Calculated properties

Q: What does r2SCAN give for ScVRu2 [Fm-3m]?
A: The modulus of rigidity is 95 GPa and the Young's modulus E is 247 GPa.

Task: estimate the HSE06 result for K12SiTe3F10 [R-3m].
Answer: formation enthalpy -2.4 eV atom⁻¹

Q: What does HSE06 give for BiCdSbO6 [P312]?
A: The theoretical minimum vertical gap between the valence and conduction bands is 2.70 eV, the theoretical Eg (with SOC) is 2.38 eV, the density is 7.37 g/cm³ and the formation energy with respect to competing phases is 76 meV/atom.

Task: estimate the r2SCAN result for Cs2Ba4Sc20Hf2Ge6N17 [I4/mmm] (remark: the magnetic order is undecided).
Answer: net spin moment 0.0 μB/atom

Task: estimate the the study of a defect (r2SCAN, against HSE06's band edges) result for interstitial H in MgGa2O4 [Imma].
Answer: defect formation enthalpy at mid-gap EF under the growth conditions most favourable to the defect 0.14 eV

Q: What does r2SCAN give for erbium oxyfluoride (ErOF) [P21/c] (remark: 4f moments left out)?
A: The net spin moment is 0.0 μB/atom.

Task: estimate the r2SCAN result for the InZr2CS2(0001) surface [P-3m1].
Answer: workfunction 3.8 eV

Task: estimate the r2SCAN result for KSc8Zr12C16S2Cl6 [C2/m].
Answer: modulus of rigidity 40 GPa and Young's modulus E 99 GPa

Task: estimate the r2SCAN result for Ti2NF2 MXene.
Answer: net spin moment 0.0 μB/atom

Task: estimate the r2SCAN result for the Cr2RhPt2(001) surface [I4/mmm].
Answer: workfunction 5.0 eV

Q: What does r2SCAN give for the Zn24Se6S17(010) surface [Pm]?
A: The surface energy is 0.5 J/m².

Task: estimate the r2SCAN+rVV10 result for the (110) surface of InGa3As4 [I-42m].
Answer: surface energy 0.8 J/m²

Q: What does r2SCAN give for the (31-4) surface of Sc2HfO5 [C2/c]?
A: The surface energy is 1.3 J/m².

Q: What does r2SCANh give for Ga6Al7SbAs14 [R3] (no spin)?
A: The theoretical bandgap is 0.8 eV.

Task: estimate the r2SCAN result for ZrCo4Cd [F-43m].
Answer: density 8.84 g/cm³, atomisation energy per atom 4.39 eV atom⁻¹ and N(EF) 1.133 per eV per atom

Q: What does r2SCAN give for the NbMo7(112) surface [P4/mmm]?
A: The workfunction is 4.5 eV.